When thermal ALD of Ir on Ir(211) from Ir(acac)(CO)2, then Si2H6 (doses: 10 Pa for 2 s then 100 Pa for 10 s, with 5 s purges, acac: acetylacetonate) is calculated with a mean-field microkinetic model on r²SCAN+rVV10//rev-vdW-DF2 (worse than guessing on published processes) (remark: this model missed its lab check; every site acts as a step edge in the model; the precursor already loosens a ligand as it lands; the model has no sink for the precursor's carbon, so any that stays limits growth; no growth of Ir, with solid SiC favoured; that may be false, as this functional puts deposition too far uphill), the net Ir atom uptake per ALD cycle at 200 °C is 0.00 atoms/nm² and the net Ir atom uptake per ALD cycle at 400 °C is 0.023 atoms/nm².